First-principles data

With DFT-r2SCAN, we obtain for cubic ZrN (face: (1 1 1), rich: Zr) an E_surf of the energetically preferred (111) termination in the Zr-rich limit of 2.08 J/m^2 and a work function of the energetically preferred (111) termination in the zirconium-rich limit of 4.50 eV.